We ran RPBE//r²SCAN+rVV10 on the reaction Cl* → Cl(g) (desorption of a radical) at a surface C atom on otherwise H-passivated C(110) diamond surface (H bonded to a neighbouring C, A = 1.07 nm² per cell) (remark: not checked against measurements) and found that its desorption energy is 2.57 eV.

When the reaction C2H5* → C2H5(g) (desorption of a radical) at a surface In atom on otherwise unpassivated InSb(110) surface (with a bare neighbouring Sb atom, 1.80 nm² surface cell) is calculated with r²SCAN+rVV10 (remark: not checked against measurements), the desorption energy is 0.98 eV.